With r2SCAN+rVV10, we obtain for the removal of one surface atom as TaO(g) on initially bare cubic TaN(100), after replacing 10.4 N per nm² by 2 O each (0.77 nm² cell) (remark: not checked against measurements; a rebuilt layer, which a real surface needn't reach; an upper bound; r2SCAN+rVV10's magnetism here may be an artefact; the slab may be too thin; the starting surface has a lower form) an E_removal (easiest site found, any ligands from the surface) of 8.82 eV.

With DFT (PBEsol), we obtain for the cerium oxide CeO₂ (Fm-3m, No. 225) (fluorite-type structure, in shear on (001) along [100], other stresses relaxed) a τ_true(γ = 21%) of 11.9 GPa and a τ_true(γ = 24.5%) of 13.6 GPa.

With r2SCAN meta-GGA, we obtain for N on O's site next to N on O's site in cubic Sc2O3 (Ia-3) (charge +1, C2 symmetry, atom: one of the defect's two N, with 1 N and 3 Sc as neighbours) an on-site force constant along the stiffest axis (all other atoms fixed) of 34.4 eV/Å², a middle eigenvalue of the on-site force-constant matrix with all other atoms held fixed of 12.2 eV/Å² and an on-site force constant along the softest direction (all other atoms fixed) of 4.38 eV/Å².

Calculations on gaseous BiH (name: bismuth monohydride) with binary-encounter-Bethe (BEB) theory on Hartree-Fock orbitals with an ωB97M-V threshold (remark: this method missed its lab check) yield a maximum total electron-impact ionization cross section of 6.29 Å².

Calculations on a pair made of Mg substituting for Si and a Si-on-C antisite defect in 4H-SiC (P6₃mc, No. 186) (4H polytype, charge -1, spin 1/2, on the quasi-cubic site of C and the quasi-cubic site of Si, about C3v symmetry, nucleus: C with 4 Si at 1.88 to 1.89 Å, 4.26 Å from the atom with the most spin, mean of 3 alike) with r2SCAN on HSE06 geometries (remark: in a test radical the isotropic part was over 25% off the all-electron value) yield an isotropic ¹³C hyperfine coupling constant of 3.59 MHz and a dipolar part of the ¹³C hyperfine interaction, (A∥ − A_iso)/2 of -0.16 MHz.

Calculations on a pair made of the In vacancy and the O vacancy in cubic In₂O₃ (on the In site with 6 O neighbours at a mean 2.19 Å, net spin 2 μB at charge +3 and 1 μB at charge +2) with HISS (remark: the same atoms are lower as another defect) yield a mass-weighted displacement ΔQ between charge states +3 and +2 of 3.07 amu^½ Å and a maximum atomic displacement between charge states +3 and +2 of 0.17 angstrom.

Calculations on extra O atom at an interstitial site near the amorphous Al₂O₃/amorphous SiO₂ interface (5.5 Å into the amorphous SiO2 from interface 1, bonded to 2 Si at charge +1, bonded to 2 Si at charge -2, Fermi level at the VBM of amorphous Al2O3, against O2 molecules) with HSE06 hybrid DFT (remark: one site in one model; includes a wider rearrangement of the stack; the defect moves or rebonds away from this site; not converged with the cell's size; its depth differs with its charge; not checked against measurements) yield an E_form(q = -2) of 4.13 eV.

Calculations on the aqueous cleavage of the Si-O bond of Si(OSiH3)(OH)2-OSiH3 (a cluster model of SiO2) by HF2⁻ (4 further explicit waters, etchant at 1 mol/L, associative path) with ωB97M-V/SMD//B3LYP-D4 (remark: this method missed its lab check) yield a gas-phase electronic energy component of the Gibbs free energy of activation at 25 °C of -118.2 kJ/mol, a ΔΔG‡_solv (continuum model, 25 °C) of 80.4 kJ/mol, a ZPE part of the Gibbs barrier (25 °C) of 16.8 kJ/mol, a thermal enthalpy component of the free energy barrier at 25 °C of -6.6 kJ/mol and an entropic contribution (−TΔS‡) to the Gibbs free energy of activation at 25 °C of 70.2 kJ/mol.

With r2SCAN meta-GGA, we obtain for Ir substituting for C in molybdenum carbide Mo₂C (Pbcn, No. 60) (remark: not checked against measurements) a solution energy of Ir relative to bulk Ir and diamond of 4.93 eV.

With RPBE//rev-vdW-DF2, we obtain for SiCl₄* → SiCl₃* + Cl* on F-precovered, Si-terminated Mo₃Si(110) (14.8 F/nm²) (1.35 nm² cell) (remark: the layer has a lower arrangement that the search missed; the barrier may be too high, as the path starts above the reactants' lowest state; the surface itself rearranges; the layer rearranges into a higher form than its reference, and a lower one may exist; may include a further rebuilding of the surface; no saddle was found on the path) an apparent barrier along the proposed path, referenced to the gas-phase reactant of 3.72 eV.

Calculations on surface decomposition of CH₃CCH₂* to CH₃CCH* + H* on the Al termination of NiAl(100) with rev-vdW-DF2 (remark: this method missed its lab check) yield an activation energy from the adsorbed reactant of 0.51 eV.

Calculations on the recoil ejection of Cl from the surface of Si0.5Ge0.5(100)-(2×1), with one H on each dimer atom, then modified (H replaced by Cl: 3.3 per nm²) (kick along the outward normal to the Cl atom, which has 1 Cl-Si bond to the surface and is outermost, 1.22 nm² cell at 0 K, one trajectory after a recoil of 5.075 eV) with r2SCAN molecular dynamics yield a Cl kinetic energy perpendicular to the surface at 10.13 fs of 4.16 eV, a Cl kinetic energy perpendicular to the surface at 22.36 fs of 2.84 eV, a Cl kinetic energy perpendicular to the surface at 35.56 fs of 1.86 eV, a Cl kinetic energy perpendicular to the surface at 53.16 fs of 1.07 eV and a Cl kinetic energy perpendicular to the surface at 77.36 fs of 0.68 eV.

With B3LYP-D4/C-PCM with 12 explicit outer waters, we obtain for the monocation [Zr(HPO₄)(OH)(H₂O)₄]⁺ in water solution (pentagonal bipyramidal, singlet, ligand bound by 2 phosphoryl O, protonated at phosphoryl O; ligand, in any protonation state: phosphate) an average Zr–O(phosphoryl) bond length of 2.171 angstrom, a mean Zr–O(hydroxo) distance of 2.022 angstrom, an average Zr–OH₂ bond length of 2.233 angstrom, a hydrogen-bond number N_HB (donor: solute, acceptor: outer waters) of 8 and a n_HB accepted from outer-shell waters of 7.

With ωB97M-V/SMD//B3LYP-D4, we obtain for the aqueous Ti(OH)₂F-OTi(OH)₃ + F⁻ reaction (Ti–O cleavage, TiO₂ cluster model) (3 further explicit waters, etchant at 1 mol/L, a path on which the metal first binds the new group) (remark: this method missed its lab check; includes the metal's uptake of water; the metal may hold too few waters; forms with a further bridge, which can be much lower, were left out) a relative Gibbs energy of the post-reaction complex (25 °C, separated reactants as zero) of -10.0 kJ/mol.

Calculations on the reaction S-H* + TiCl4 → S-TiCl3* + HCl (first ligand exchange) on zinc-blende ZnS(110), with one H₂S for each top Zn, a third of them split into SH and H (1.22 nm² cell) with r2SCAN+rVV10 (remark: the reference surface relaxed to a lower form) yield an interatomic distance of the newly created Ti-S bond in the reaction product of 2.41 angstrom.

Calculations on an O atom (in C5H8InO3; bonded to C and In; one of 2 alike) of the adsorbed product of the step O-In(acac)2* + H2O → O-In(OH)(acac)* + Hacac (earlier: In(acac)3 binds at O-H and loses acac as Hacac) on amorphous InGaZnO₄ with 6.9 OH groups/nm² (coverage 0.86 per nm²) with HSE06 ΔSCF on r2SCAN+rVV10 geometries (remark: its lab check passed, but had no case like this; one small patch, and a learned potential made the glass; the surface is metastable, as it has a lower form; the product may have lower forms) yield an O 1s binding energy shift relative to the substrate peak of 1.67 eV.

Calculations on a pair made of B substituting for Ga and Fe substituting for Ga in gallium nitride GaN (charge +1, spin 3, about C1 symmetry, nucleus: N with 3 Ga at 1.93 Å, 3.83 Å from the atom with the most spin) with HSE06 hybrid DFT (remark: a state with opposed spins is lower; not HSE06's ground state) yield an isotropic part of the nitrogen-14 hyperfine tensor of 5.26 MHz, a ¹⁴N anisotropic hyperfine constant b (A∥ = a + 2b) of 6.28 MHz, a C_Q(¹⁴N) of 4.55 MHz, a quadrupole asymmetry parameter of 0.01, an atomic spin population (Voronoi partitioning) of 0.822 electrons and a spin-up minus spin-down s occupation in the atom's PAW sphere of 0.022 electrons.

With DFT (PBEsol), we obtain for Cl segregated to the coincidence interface between Cu(111) and Mo(110) (one solute atom per 1.11 nm², matched at 10:8 surface cells, rotated by 5.3°, Mo strained by 0.3% and -1.7%) (remark: the same calculation in r2SCAN missed its lab check; an idealized interface, with no sites tried inside the Mo; the conductor would break within itself first) a ΔW_sep per solute atom (Rice-Wang), solute on the Mo fracture surface, negative for embrittlement of -4.06 eV.

Calculations on C on O's site next to La on Zr's site in monoclinic ZrO2 (P21/c) (charge +3, on the O site with 3 Zr at 2.05 to 2.16 Å) with r2SCAN meta-GGA (remark: such values missed their lab check) yield a defect-induced change in the 1s binding energy of one oxygen atom 4.6 Å from the center of the defect (initial-state model, relative to the perfect crystal) of 0.70 eV, a defect-induced change in the 1s binding energy of one oxygen atom 5.1 Å from the center of the defect (initial-state model, relative to the perfect crystal) of 0.75 eV and a defect-induced change in the 1s binding energy of one oxygen atom 5.2 Å from the center of the defect (initial-state model, relative to the perfect crystal) of 0.70 eV.

Calculations on the F penetration TS at CoSi₂(110) (Co/Si-terminated) (1.2 F atoms/nm², between its most stable site up to 2.15 Å deep and that 2.15 to 4.3 Å deep) with rev-vdW-DF2 yield a maximum relaxation distance of any host atom of 0.84 angstrom and a lattice distortion energy of the host of 2.79 eV.

With DD-RSH-CAM, we obtain for N on Se's site in MgZnSe2 (P-4m2) (an ordered alloy) a r_min(N–Se), charge state q = +3 of 1.84 angstrom, an off-center distance of the N dopant, charge state +3 of 1.09 angstrom, a r_min(N–Se), charge state q = +1 of 1.96 angstrom, an off-center distance of the N dopant, charge state +1 of 1.25 angstrom, a r_min(N–Zn), charge state q = 0 of 1.95 angstrom and an off-center distance of the N dopant, charge state 0 of 0.60 angstrom.

With PBEsol on HSE06 geometries, we obtain for a pair made of B substituting for Si and an O-on-N antisite defect in sinoite (Si₂N₂O) (charge -1, spin 1/2, about C1 symmetry, nucleus: O with 2 Si at 1.60 to 1.64 Å, 2.92 Å from the atom with the most spin) (remark: this charge is never the stable one) a ¹⁷O hyperfine coupling (A_xx + A_yy + A_zz)/3 of -52.4 MHz, an axial component of the ¹⁷O hyperfine tensor, (A∥ − A_iso)/2 of -8.02 MHz, an e²qQ/h for ¹⁷O of -4.83 MHz and an atomic spin population (Voronoi partitioning) of 0.075 electrons.

Calculations on an O atom (bonded to 2 In and 2 Zn; 3.73 Å from the defect) at interstitial H (charge -1; as a hydroxyl; nearest metals Zn at 2.3 Å, Zn at 2.5 Å, In at 2.8 Å, Zn at 3.3 Å and In at 3.3 Å) in amorphous InZnO_x (In/Zn = 1/1) with HSE06 on r2SCAN geometries (remark: such values missed their lab check; a learned potential made the glass; it may ionize in a larger cell; metals trap two of the electrons, and in HSE06 such forms are almost never as stable as charge +1) yield a ¹⁷O quadrupole coupling C_Q (eQV_zz/h) of -3.34 MHz.

Calculations on the second transition state in the aqueous cleavage of the Zn-O bond of Zn(OH)(H2O)2-OSn(OH)3 (a cluster model of an oxide of In, Ga, Zn or Sn, such as IGZO or ITO) by HF with H3O⁺ (3 further explicit waters, etchant at 1 mol/L, its parts already together, a path on which the metal first binds the new group; at this point: H transfer) with B3LYP-D4/C-PCM yield a modulus of the imaginary frequency ω_i of 494 cm⁻¹.